DFT results

When a Ga atom (bonded to 4 O; 3.61 Å from the defect) at an O vacancy holding one H (charge -1; as H on metal; the missing O was bonded to 1 In, 2 Ga and 1 Zn; nearest metals Ga at 1.8 Å, In at 2.5 Å, Ga at 2.5 Å, Zn at 2.7 Å and Zn at 2.9 Å) in a-InGaZnO4 at a low density of 5.53 g/cm³ is calculated with HSE06 on r2SCAN geometries (remark: such values missed their lab check; a learned potential made the glass; it may ionize in a larger cell; metals trap two of the electrons, and in HSE06 such forms are almost never as stable as charge +1; includes a lasting rearrangement of the glass), the quadrupole interaction constant C_Q of the ⁷¹Ga nucleus is -14.2 MHz.
We ran rev-vdW-DF2 on the band of the rock of CH3 bonded to N (mixed with the antisymmetric Si-O stretch of O bonded to two Si; the 3rd highest in wavenumber of 6 such; 6 modes per cell) at the reacting site after the step O-H* + SiMe2(NMe2)2 → O-SiMe(NMe2)2* + CH4 on amorphous SiO2 with 4.1 OH/nm² (in-plane cell area of 1.5 nm²) (remark: not checked against measurements; one small patch, and a learned potential made the glass; the product may have lower forms) and found that its infrared band strength per cell for out-of-plane polarisation is 46 km/mol.